Formula  Theory  Remark  Result
MgIn on top of GaN(10-10)  r2SCAN meta-GGA  -  γ_int 0.67 J m⁻²
P42/mnm MgTa2O6(101)/Cmcm DyCl3(010) stack  r2SCAN+rVV10 with HSE06 band edges  4f levels left out  valence band step from DyCl3 to MgTa2O6 0.93 eV; conduction band step from DyCl3 to MgTa2O6 0.59 eV
PtPb4 on ZnS(001)  r2SCAN meta-GGA  -  γ_int 0.82 J m⁻²
Tl(0001) on ThO2(111) (fluorite structure)  r2SCAN+rVV10  this method failed a lab check: a work of adhesion's change between two substrates  work of separation 0.50 J m⁻²; adhesion energy Wad (capped at twice the metal's surface energy) 0.50 J m⁻²; contact angle θ 87 degrees
Fm-3m LaSe(100) on R-3m SnSb2Te4(0001)  r2SCAN+rVV10  -  minimum atom–atom distance between film and substrate 3.24 angstrom; interface dipole -1.96 eV
SnxZr1−xO2 (x = 0.7)/Si insulator-semiconductor interface  dielectric-dependent PBE0  a learned potential made the glass; this method failed its lab check  calculated electronic band gap of the insulating layer 3.711 eV
Ag(111) on Mo2N(100) (anti-anatase structure)  r2SCAN+rVV10  -  work of separation 2.27 J m⁻²; adhesion energy Wad (capped at twice the metal's surface energy) 2.27 J m⁻²; contact angle θ 33 degrees; interfacial distance 2.46 angstrom
I41/amd MoB(001) deposited on P63/mmc Pr(0001)  r2SCAN+rVV10  -  work of separation 3.31 J m⁻²; minimum atom–atom distance between film and substrate 2.54 angstrom; contact potential Vc 1.34 eV